Computed values

## gas-phase dissociative ionization e⁻ + FeCpMe(CO) → FeCp(CO)⁺ + CH3 + 2 e⁻
ωB97M-V//ωB97X-D3(BJ) results
remark: not checked against measurements; a ground state's spin is unsure
thermochemical threshold at 0 K: 8.83 eV

## Nb2InC MAX phase [P63/mmc], r2SCAN structure
LAK results
average Fermi velocity: 5.52 ×10⁵ m/s

## bare a-InGaZnO4, surface O atom (bonded to Ga and 3 In; 2.9 Å below the adsorbate-free surface's top heavy atom) beside reacted HF (split into F (on In and Zn) and H (on O)), areal coverage of 0.86 per square nanometer
r²SCAN ΔSCF on r²SCAN+rVV10 geometries results
remark: its lab check passed, but had no case like this; one small patch, and a learned potential made the glass; other products may be lower
EB(O 1s) (adsorbate-free surface E_vac = 0, calibrated to one experimental line): 536.44 eV
XPS chemical shift of O 1s from the substrate component: 0.40 eV
initial-state contribution to the O 1s core-level shift relative to the substrate peak: 0.50 eV
final-state relaxation term in BE(O 1s) − BE(substrate O 1s): -0.10 eV

## c-Si (Fd-3m) at a substitutional As doping level of 3.9×10²⁰ cm⁻³ (atomic fraction 0.781%), non-SOC calculation, ordered array of neutral impurities, host at its undoped r2SCAN lattice constants
r2SCAN meta-GGA results
remark: the same calculation in HSE06 missed its lab check
calculated energy gap change due to doping, between the band edges of host character: -0.015 eV